DFT results

DFT-r2SCAN gives an In atom (bonded to 5 O; 3.78 Å from the defect) at an O vacancy holding one H (charge +1; as H on metal; the missing O was bonded to 2 In and 1 Ga; nearest metals Ga at 1.9 Å, In at 2.1 Å, In at 2.7 Å, In at 3.5 Å and In at 3.6 Å) in amorphous InGaZnO4 (remark: such values missed their lab check, which had only other elements; a learned potential made the glass; the sign means little, as η is near 1) a ¹¹⁵In nuclear quadrupole coupling constant (C_Q) of 85 MHz and an electric-field-gradient (EFG) asymmetry η of 0.98.